Computed values

- dangling bond on an O atom bonded to two Hf, near the interface between amorphous HfO2 and 1L WS2, 1.4 angstroms inside the HfO2 (amorphous) from interface 2: r²SCAN+rVV10 (remark: one site in one model; one charge is only metastable; the same calculation in HSE06 missed its lab check) defect level (0/-1) above the valence band edge of monolayer WS2 -0.30 eV